potassium copper zirconium sulfide KCuZrS₃ (Cmcm, No. 63) / r2SCAN meta-GGA / mass density 3.71 g/cm3 / ΔE vs. competing phases -73 meV atom⁻¹ / cohesive energy E_c 4.71 eV/atom
Er-Mg-Tl compound ErMgTl (P6̄2m, No. 189) / r2SCAN, with independent particles / film extinction coefficient at 365 nm 2.97 / film RI at 365 nm 1.94
yttrium bismuth telluride Y₃Bi₂Te (Immm, No. 71) / r2SCAN+rVV10 / magnetic moment per atom 0.0 Bohr magnetons per atom
NdOSe (Cmce, No. 64) / the Bethe-Salpeter equation (on r2SCAN's bands) / BSE-calculated electron–hole binding energy of the lowest-lying spin-singlet exciton 0.195 eV / E(S_1) − E(T_1) 159.6 meV / energy of the first non-dark singlet exciton relative to the lowest singlet 0.000 meV
Sc₅SiSe₄ (I4/m, No. 87), wavelength: 633, thickness: 10 / GGA-PBEsol / mean absorption cross section per unit volume of a small sphere in water at wavelengths from 400 to 700 nm 17.4 μm² per μm³ / mean absorption cross section per unit volume of a small sphere in water at wavelengths from 700 to 1350 nm 13.9 μm² per μm³ / mean interband contribution to Im ε between 800 and 2500 nm 6.0
lithium hafnium telluride LiHf₄Te₈ (C2/m, No. 12) / r2SCAN meta-GGA / RMS Fermi velocity v_F,rms 4.50 10⁵ m/s / a-axis plasma frequency 2.91 eV / plasma energy along the b direction 2.91 eV / Drude plasma frequency for E ∥ c 2.12 eV
Co-Ga compound Co₅Ga₆ (Immm, No. 71) / r2SCAN meta-GGA / K_0 153 GPa
Li-Co-In compound Li₂CoIn₈ (P4/mmm, No. 123), (001) face / r2SCAN meta-GGA / E_surf 0.5 J m⁻²